Simulation summary

Q: What does HSE06 give for the point defect Sb_S in galena (PbS) (Sb doping level: 6.25%)?
A: The calculated largest gap near EF is 0.345 eV and the calculated energy gap between occupied and unoccupied states is 0.000 eV.
Experimentally, undoped PbS (Fm-3m) has a band gap of 0.41 eV (direct).

Q: What does HSE06 give for SnGeSeTe in No. 156?
A: The calculated largest gap near EF is 0.550 eV and the calculated energy gap between occupied and unoccupied states is 0.550 eV.